{"formula": "amorphous In-Ga-O with In:Ga = 2:1", "case": "O atom (of a hydroxyl; neighbours In at 2.20 Å (which has 6 O), In at 2.20 Å (7 O), In at 2.48 Å (6 O); H at 0.989 Å; 0.99 Å from the defect) at interstitial H (charge +1; as a hydroxyl; nearest metals In at 2.5 Å, In at 2.6 Å, Ga at 2.6 Å, In at 3.0 Å and In at 3.3 Å)", "xc": "LAK on r2SCAN geometries", "remark": "such values missed their lab check; a learned potential made the glass", "¹⁷O quadrupolar coupling constant C_Q [MHz]": -5.39, "quadrupole asymmetry parameter η": 0.46}
{"formula": "hexagonal gallium(III) nitride", "case": "Ga-site Mn paired with N-site S, charge 0, spin 5/2, about Cs symmetry, nucleus: Ga with 3 N at 1.91 to 1.92 Å and 1 S at 2.23 Å, 3.72 Å from the atom with the most spin, mean of 2 alike", "xc": "DD-PBE0 on HSE06 geometries", "⁶⁹Ga quadrupole coupling constant [MHz]": 34.1, "Voronoi atomic spin population ρ [electrons]": 0.008}
{"formula": "HfO₂(001) (monoclinic, aminated, 3.8 bridging NH₂ + 3.8 bridging OH per nm²)", "case": "O atom (in HO2; bonded to H and O; donating an H bond to O) of reacted O3 (split into HO2 (with H from the slab, on Hf) and H2NO (with NH2 from the slab, with no bond to the surface)), surface coverage 0.95 nm⁻²", "xc": "r2SCAN ΔSCF on r2SCAN+rVV10 geometries", "remark": "its lab check passed, but had no case like this; the surface is metastable, as it has a lower form; other products may be lower; less sure, as electrons probably drifted into a level that the hole pulls down", "O 1s core ionization energy (relative to the vacuum level of the surface with no adsorbate, calibrated using one experimental peak) [eV]": 537.37, "ΔBE(O 1s) vs. the substrate peak [eV]": 2.66, "final-state component of the O 1s CLS (referenced to the substrate line) [eV]": 0.86}
{"formula": "NH₃(ads) → NH₂(ads) + H(ads) on MeCp-covered Ru(0001) (1.9 MeCp/nm²)", "case": "supercell area of 1.59 nm²", "xc": "rev-vdW-DF2", "remark": "this method missed its lab check on clean surfaces' barriers; any barrier to entering the layer is left out", "energy of the activated complex relative to the reactant in the gas phase [eV]": 0.20}